According to DFT-r2SCAN, a Ga atom (bonded to 4 O at 1.82 to 1.88 Å) in amorphous InGaZnO4 of low density (5.53 g/cm³) (defect-free, quenched sample 4) (remark: such values missed their lab check; a learned potential made the glass) has a ⁷¹Ga C_Q of 25.4 MHz and a η_Q of 0.54.
At the HSE06 on r²SCAN geometries level, a Ga atom (bonded to 4 O; 3.90 Å from the defect) at an O vacancy holding one H (charge -1; as H on metal; the missing O was bonded to 1 In, 1 Ga and 1 Zn; nearest metals Zn at 1.9 Å, In at 2.2 Å, Ga at 2.4 Å, Ga at 3.0 Å and Ga at 3.4 Å) in amorphous 2:1:1 indium-gallium-zinc oxide (remark: such values missed their lab check; a learned potential made the glass; metals trap two of the electrons, and in HSE06 such forms are almost never as stable as charge +1; includes a lasting rearrangement of the glass) shows a ⁷¹Ga C_Q of 22.8 MHz.